Formula; Space group; Case; Functional; Remark; Result
aluminum antimonide (AlSb); Cm; (010)-oriented surface, 9.6 Å thick; WC; -; density of states within about 0.2 eV of the Fermi level 0.229 states/eV per atom
Mg₂RuPt₉; P4/mmm; neutral B interstitial defect, 24-atom simulation cell, with respect to the elemental phases; SCAN; doubtful: it includes the strain energy of another functional's geometry; defect formation energy -0.2 eV